Simulation summary

CsKIn2Cl6 [R3] by r2SCAN+D3(BJ)-ATM (remark: doubtful: the cell and its end members may not have kept one structure) -> energy of mixing from KInCl3 and CsInCl3 in the R3 structure 5.082 meV/atom